Calculated properties

When FeB-type TiSi [Pnma] (+1.2% biaxial strain in the (100) plane) is calculated with PET-OMAD-S (machine-learned potential), the E$_{strained}$ − E$_{unstrained}$ is 3.791 meV per atom and the mean in-plane stress σ$_∥$ (positive = tensile) is 3.399 GPa.